Simulation summary

Crystal  System  Method  q_Hirshfeld(Cu) [e]  Acac ligand charge (Hirshfeld) [e]  Hirshfeld charge on the 2-butyne ligand [e]  net Hirshfeld spin population at the Cu site  Hirshfeld spin population on the acetylacetonato ligand  Hirshfeld spin population on the 2-butyne ligand
gaseous Cu(acac)(C2Me2)⁺  doublet, cation of: (acetylacetonato)(2-butyne)copper  ωB97X-D3(BJ)  0.69  -0.01  0.33  0.60  0.35  0.04